formula & space group & system & functional & result \\
\hline
HfNb$_2$VC$_4$ & No. 160 & under biaxial strain of +1% in the (0001) plane & MACE-MPA-0 (machine-learned potential) & strain energy 3.654 meV atom⁻¹; direction-averaged in-plane stress σ$_{ip}$ (positive for tension) 5.220 GPa \\
TiS$_2$ & No. 164 & ε_[1$\bar{1}$00] = +2.4%, uniaxial & r2SCAN+rVV10 & strain energy 4.883 meV atom⁻¹; uniaxial normal stress (compression negative) 3.378 GPa \\
high quartz (SiO$_2$) & - & shear strain of +0.75% between the [1$\bar{1}$00] and [11$\bar{2}$0] directions & non-SCC DFTB (tight binding) & strain energy 0.127 meV atom⁻¹; σ$_{shear}$ 0.420 GPa \\
Sc5Al3N8 & Pm & -0.8% biaxial strain in the (001) plane & DFT (PBE) & strain energy 2.272 meV atom⁻¹; direction-averaged in-plane stress σ$_{ip}$ (positive for tension) -4.204 GPa \\